Computed values

| Formula | Symmetry | Case | Method | Result |
|---|---|---|---|---|
| PbClI | P4/nmm | (100) surface, 14.2 Å film | WC | electron affinity 3.85 eV |
| monoclinic Cu₄Al | P2₁/m | - | MACE-MPA-0 (machine-learned potential) | volume 12.3 Å³ per atom |
| PtPd₂Te₃Se₃ | - | neutral Pt_Te center in a sheet, 36-atom cell, from the pure elements | HSE06 | formation energy 1.72 eV |
| monoclinic ordered Ga₀.₅Al₀.₅P₀.₅Sb₀.₅ | P2/m | neutral Ga_P center, 32-atom cell, from the pure elements | MACE-MPA-0 (machine-learned potential) | formation energy 0.53 eV |